Q: What does r2SCAN meta-GGA give for the (111) lamella of four hexagonal-stacked layers in silicon (Si) [Fd-3m] (interface pair recurring every 50 Å) (remark: not checked against measurements; a shift away from the gap comes only from the repetition)?
A: The calculated band-gap shrinkage is 0.093 eV, the valence band maximum relative to that of the perfect crystal is 0.134 eV and the conduction-band-edge shift with respect to the defect-free crystal, ΔE_CBM is 0.040 eV.

Q: What does r2SCAN meta-GGA give for interstitial O in Al7BN8 [Cm] (an ordered alloy) (remark: the spin is unsure; a lower state may be missing)?
A: The number of unpaired electrons in the -2 charge state is 0.0.

Q: What does PBEsol (partly with r2SCAN force constants) + T-matrix and Boltzmann transport give for nitrogen at a substitutional site (NGe) in diamond-cubic germanium [Fd-3m] (1×10²⁰ cm⁻³ of defects in the -1 charge state, neglecting phonon-carrier scattering) (remark: the same calculation in r2SCAN missed its lab check on dopants that give free carriers; from a small supercell, whose images affect the defect strongly; the host's gap nearly or wholly closes in this functional; the force constants are rough)?
A: The thermal conductivity (lattice part, 200 K) is 54.3 W m⁻¹ K⁻¹, the thermal conductivity (lattice part, 400 K) is 28.8 W m⁻¹ K⁻¹ and the thermal conductivity (lattice part, 600 K) is 19.1 W m⁻¹ K⁻¹.

Q: What does r2SCAN-D4//ωB97X-D3(BJ) give for gaseous CH2(SiMe3)2 (name: bis(trimethylsilyl)methane) (remark: this method's mean absolute error is over its lab check's limit)?
A: The vertical ionization energy is 9.02 eV.

Q: What does RPBE give for Cd on Ru's site in hcp Ru [P63/mmc] (remark: the same calculation in PBEsol missed its lab check)?
A: The lowest principal elastic dipole moment (positive sign: defect expands the lattice) is 8.9 eV, the intermediate eigenvalue of the elastic dipole tensor (positive for lattice expansion) is 8.9 eV and the largest principal value of the elastic dipole tensor (positive for lattice expansion) is 13.1 eV.

Task: estimate the transition-state theory with Eckart tunneling on ωB97M-V//ωB97X-D3(BJ) result for the gas-phase reaction WCl5 + Si(NH2)(OSiH3)3 → W(NH2)Cl4 + SiCl(OSiH3)3 (second reactant: a molecular model of an amino group on oxide; surface modeled: silicon oxynitride) (remark: not checked against measurements; overstated, as the saddle lies below the reactants; strong spin-orbit coupling is left out).
Answer: log10 per-collision reaction probability (HPL, 100 °C) -6.8, log10 per-collision reaction probability (HPL, 200 °C) -6.9, log10 per-collision reaction probability (HPL, 300 °C) -7.0 and log10 per-collision reaction probability (HPL, 400 °C) -7.0

Q: What does PBE0-D3(BJ)//ωB97X-D3(BJ) give for the gas-phase electron-impact dissociative ionization e + CoHCl → CoCl⁺ + H + 2e (remark: not checked against measurements)?
A: The thermochemical reaction threshold ΔE(0 K) is 11.24 eV.

Task: estimate the LAK on r2SCAN geometries result for an H atom (of a hydroxyl; nearest O at 0.981 and 2.02 Å; its O has Ga at 1.90 Å (which has 5 O), Zn at 1.96 Å (4 O)) at interstitial H (charge -1; as a hydroxyl; nearest metals Zn at 2.4 Å, Ga at 2.5 Å, Zn at 3.0 Å, In at 3.2 Å and Ga at 3.3 Å) in amorphous In-Ga-Zn oxide (In:Ga:Zn = 4:2:3) (remark: such values missed their lab check, which had only other elements; a learned potential made the glass; it may ionize in a larger cell; metals trap two of the electrons, and in HSE06 such forms are almost never as stable as charge +1; includes a lasting rearrangement of the glass).
Answer: C_Q(²H) 0.248 MHz and asymmetry parameter of the nuclear quadrupole interaction 0.08

Q: What does PBE0-D3(BJ) on r2SCAN+rVV10 geometries give for the reaction Hf-O + H2O → Hf-OH + H-O of one molecule with one Hf-O bond in amorphous-phase Hf2Si2O5N2 (for one 1.96 Å Hf–O bond selected for low product energy, attacked Hf coordinated by 6 O, leaving O by 2 Hf, Hf–O–Hf angle 147°) (remark: a learned potential made the glass)?
A: The calculated band gap Eg at Γ of the pristine host (no molecule present) is 4.85 eV and the calculated HOMO–LUMO gap of the reactant-complex cell at Γ is 4.91 eV.

Q: What does r2SCAN meta-GGA give for an O atom (bonded to 1 In and 3 Zn; 2.55 Å from the defect) at an O vacancy (charge +2; the missing O was bonded to 4 Zn; nearest metals Zn at 2.0 Å, Zn at 2.4 Å, Zn at 2.4 Å, Zn at 2.5 Å and Zn at 3.2 Å) in amorphous In-Zn oxide (In:Zn = 1:5) (remark: not checked against measurements; a learned potential made the glass; includes a lasting rearrangement of the glass; without the cell's charged background, about 0.2 eV higher per unit of positive charge; with the core hole its sign may differ)?
A: The O 1s XPS binding energy shift (initial-state approximation) referenced to the mean of all O sites in the defect-free film is 0.28 eV and the initial-state ΔBE(O 1s) vs. the same atom without the defect is 0.30 eV.

Q: What does r2SCAN meta-GGA give for substitutional Cu on the Ru sublattice at the Σ9 (221)/[1-10] STGB in CsCl-type RuAl (replacing the most tightly squeezed ruthenium atom, one solute atom for every 0.80 nm²) (remark: not checked against measurements)?
A: The energy change on moving the solute from a substitutional site in bulk RuAl to the segregation site is 0.09 eV.

Task: estimate the PBE0-D3(BJ) result for the gas-phase reaction Sc(OiPr)3 + H2O → Sc(OH)(OiPr)2 + iPrOH (remark: not checked against measurements; the saddle lies below the separated products; the reactants first form a complex; the barrier from the reactants' complex may be much higher).
Answer: Δ‡H (one step, 298 K, from separated reactants) -78.4 kJ mol⁻¹ and Eyring activation entropy of one step at 298 K and 1 bar, with separated reactants as reference -184 J/(mol K)